Compound; Symmetry; Case; Theory; Remark; Result
FeAgF₄; Cmcm; Sn substituting for Fe, 1 in every 6 substituted; r2SCAN; not the ground state; "length of lattice vector a 3.945 Å; lattice parameter b 11.23 Å; c-axis lattice parameter 7.595 Å; ⟨d⟩ from the doped site to its 6 NNs 1.966 Å; volume change per atom 2.337 %"
In₂PdCa; -; (001)-oriented slab, thickness: approx. 8 Å; PBEsol; -; "length of lattice vector a 4.432 Å; lattice parameter b 10.32 Å; mean nearest-neighbour (NN) spacing 2.773 Å; z_max − z_min of the atomic positions 6.732 Å"
Ti4AuGaC2; P-6m2; Sn substituting for Ga, 1 in 4; r2SCAN; -; "length of lattice vector a 3.074 Å; c-axis lattice parameter 13.56 Å; ⟨d⟩ from the doped site to its 12 NNs 2.974 Å; volume change per atom 1.141 %"
WV₂; P3̄m1; -; r2SCAN; -; "length of lattice vector a 4.262 Å; c-axis lattice parameter 2.695 Å; density 11.19 g/cm³; mean nearest-neighbour (NN) spacing 2.613 Å; shortest interatomic distance d_min 2.613 Å"